First-principles data

1. RuCo2Ni2Si10 (space group I4/mmm): MACE-MPA-0 (machine-learned potential) elastic constant C44 77.56 GPa, ν (Hill average) 0.373